Computed values

r2SCAN on HSE06 geometries run on monoclinic zirconia, Cl_O–N_O complex, charge -1, spin 1/2, on the O site with 4 Zr at a mean 2.21 Å and the O site with 3 Zr at a mean 2.09 Å, about C1 symmetry, nucleus: Zr with 7 O at 2.06 to 2.30 Å, 5.56 Å from the atom with the most spin (remark: not checked against measurements) finished: CQ(⁹¹Zr) = -25.2 MHz